r2SCAN+rVV10 run on non-crystalline Al2O3 with 7.2 surface OH groups per square nanometer, reaction [C6H5N]H* + MoO2Cl2 → [C6H5N]MoO2Cl* + HCl at a full inhibitor layer of aniline (bound by aniline + OH* → C6H6N* + H2O; 4.5 per nm²), less one molecule per cell,, 1.11 nm² cell (remark: one patch of a glass that a learned potential made; the slab has a lower form) finished: Bader atomic charge of the N atom taking part in the reaction, at the transition state = -1.47 e, Bader atomic charge of the H atom taking part in the reaction, at the transition state = 0.42 e, Bader atomic charge of the Mo atom taking part in the reaction, at the transition state = 2.47 e, Bader atomic charge of the Cl atom taking part in the reaction, at the transition state = -0.59 e
r2SCAN+rVV10 run on amorphous Si3N4 surface with 4.3 NH2 nm⁻² and 4.3 NH nm⁻², reaction Mo(CO)6 → Mo(CO)5* + CO at a full inhibitor layer of acetic acid (bound by AcOH + NH2* → C2H3O2* + NH3; 4.3 per nm²), 1.16 nm² cell (remark: one patch of a glass that a learned potential made; the slab has a lower form) finished: Bader atomic charge of the N atom taking part in the reaction, at the transition state = -1.93 e, Bader atomic charge of the Mo atom taking part in the reaction, at the transition state = 1.41 e, Bader atomic charge of the C atom taking part in the reaction, at the transition state = 1.18 e